* Ba3O4 in No. 139: hybrid DFT (HSE06) theoretical band gap 2.73 eV
* CuSbS in Pnma: DFT (r2SCAN) bulk modulus 63 GPa
* BrC2HfNb9P7S in No. 160: r2SCAN+D4 volume 15.8 Å³ per atom
* NiAl2O4 in Fd-3m: DFT (r2SCAN) volume 9.4 Å³ per atom
* Cu6KO8 in No. 12: r2SCAN+U+rVV10 shear modulus 24 GPa, Young's modulus 61 GPa
* V2ZnN in Cmcm, (011) surface: DFT-PBEsol work function 4.17 eV
* Tl3In3WO12 in R3: DFT (r2SCAN) net moment 0.00 μB per atom
* BaLaO3RuScSi(001) surface in No. 129: DFT (r2SCAN) surface energy 0.62 J/m²